DFT results

r2SCAN+rVV10 predicts that Al0.89Nb0.11Ox glass (remark: a learned potential made the glass; this method failed its lab check; its conductivities tend to be low) has a Allen-Feldman thermal conductivity (100 K) of 0.516 W/(m K), a Allen-Feldman thermal conductivity (150 K) of 0.823 W/(m K), a Allen-Feldman thermal conductivity (200 K) of 1.06 W/(m K), a Allen-Feldman thermal conductivity (250 K) of 1.24 W/(m K), a Allen-Feldman thermal conductivity (400 K) of 1.54 W/(m K) and a Allen-Feldman thermal conductivity (500 K) of 1.64 W/(m K).
r2SCAN+rVV10 gives Si0.52Al0.28Ge0.2Ox glass (remark: a learned potential made the glass) a mean Born charge (Al) of 2.69 e, a mean Born charge (Ge) of 3.20 e, a mean Born charge (O) of -1.64 e and a mean Born charge (Si) of 3.19 e.
r2SCAN+rVV10 gives Se0.58Ga0.29Ge0.13 glass (remark: a learned potential made the glass; this method failed its lab check; its conductivities tend to be low) a Allen-Feldman thermal conductivity (600 K) of 0.228 W/(m K).
r2SCAN+rVV10 predicts that amorphous Hf80Ta20 oxide (remark: a learned potential made the glass; this method failed its lab check; its conductivities tend to be low) has a Allen-Feldman thermal conductivity (100 K) of 0.387 W/(m K), a Allen-Feldman thermal conductivity (150 K) of 0.530 W/(m K), a Allen-Feldman thermal conductivity (200 K) of 0.641 W/(m K), a Allen-Feldman thermal conductivity (250 K) of 0.724 W/(m K), a Allen-Feldman thermal conductivity (400 K) of 0.863 W/(m K) and a Allen-Feldman thermal conductivity (500 K) of 0.907 W/(m K).
r2SCAN+rVV10 gives amorphous Ta35Te65 oxide (remark: a learned potential made the glass) a harmonic heat capacity (100 K) of 0.157 J/(g K), a harmonic heat capacity (150 K) of 0.222 J/(g K), a harmonic heat capacity (200 K) of 0.271 J/(g K), a harmonic heat capacity (250 K) of 0.308 J/(g K), a harmonic heat capacity (300 K) of 0.335 J/(g K) and a harmonic heat capacity (400 K) of 0.371 J/(g K).
r2SCAN+rVV10 predicts that Si0.57Sr0.22Zr0.15Al0.06Ox glass (remark: a learned potential made the glass; this method failed its lab check; its conductivities tend to be low) has a Allen-Feldman thermal conductivity (100 K) of 0.379 W/(m K), a Allen-Feldman thermal conductivity (150 K) of 0.498 W/(m K), a Allen-Feldman thermal conductivity (200 K) of 0.578 W/(m K), a Allen-Feldman thermal conductivity (250 K) of 0.636 W/(m K), a Allen-Feldman thermal conductivity (400 K) of 0.739 W/(m K) and a Allen-Feldman thermal conductivity (500 K) of 0.776 W/(m K).
HSE06 predicts that Zr on the Al site in aluminum-hafnium-oxygen glass (25 at.% Al, 12.5 at.% Hf and 62.5 at.% O) (mean over sites) (remark: this method failed its lab check; a learned potential made the glass) has a transition level above valence band (+1/0) of 4.72 eV, a transition level below conduction band (+1/0) of 1.01 eV, a transition level above valence band (0/-1) of 4.93 eV, a transition level below conduction band (0/-1) of 0.80 eV, a transition level above valence band (+1/-1) of 4.83 eV and a transition level below conduction band (+1/-1) of 0.91 eV.
r2SCAN with HSE06's shift gives Se0.83As0.17 glass (remark: a learned potential made the glass; this method failed a lab check: Tauc gap, between like materials) a computed Tauc gap of 1.509 eV.